{"formula": "amorphous Si46N32C26H28 (SiCN:H, [H] = 21 at.%)", "case": "reaction Si-H + NH3 → Si-NH2 + H2 of one molecule with one Si-H bond, at one 1.48 Å bond picked as typical, with the attacked Si bonded to 1 H, 1 N and 2 C, and the leaving H to 1 Si, before the molecule comes", "xc": "r²SCAN+rVV10", "remark": "the glass is a bond-switching model", "net atomic charge on the attacked Si (Bader) [e]": 2.78, "net atomic charge of the leaving H from Bader analysis [e]": -0.66}
{"formula": "amorphous SiOₓ with x = 1.75 (modelled as Si40O70)", "case": "reaction Si-Si + HF → Si-F + H-Si of one molecule with one Si-Si bond, at one 2.38 Å bond picked as typical, with the attacked Si bonded to 3 O and 1 Si, and the leaving Si to 3 O and 1 Si at angles of 109°, 110° and 117° to the bond, with the molecule beside it, before it reacts", "xc": "r²SCAN+rVV10", "remark": "the glass is a bond-switching model", "net atomic charge on the attacked Si (Bader) [e]": 2.59, "net atomic charge of the leaving Si from Bader analysis [e]": 2.33, "partial charge (Bader) on the molecule's F [e]": -0.78, "partial charge (Bader) on the transferred H [e]": 0.74}
{"formula": "phosphosilicate glass with one P to eight Si (modelled as Si32P4O74)", "case": "reaction Si-O + HCl → Si-Cl + H-O of one molecule with one Si-O bond, at one 1.62 Å bond picked as typical, with the attacked Si bonded to 4 O, and the leaving O to 2 Si at an angle of 141° to the bond, before the molecule comes", "xc": "r²SCAN+rVV10", "remark": "the glass is a bond-switching model", "net atomic charge on the attacked Si (Bader) [e]": 3.26, "net atomic charge of the leaving O from Bader analysis [e]": -1.63}
{"formula": "hydrogenated amorphous Si network (H12Si108) in which 10% of the atoms are H", "case": "reaction Si-Si + H2 → Si-H + H-Si of one molecule with one Si-Si bond, at one 2.37 Å bond picked for a low transition state, with the attacked Si bonded to 4 Si, and the leaving Si to 4 Si at angles of 84°, 121° and 131° to the bond, with the molecule beside it, before it reacts", "xc": "r²SCAN+rVV10", "remark": "a learned potential made the glass", "net atomic charge on the attacked Si (Bader) [e]": 0.01, "net atomic charge of the leaving Si from Bader analysis [e]": 0.05, "Bader charge of the molecule-derived attacking H [e]": -0.06, "partial charge (Bader) on the transferred H [e]": -0.01}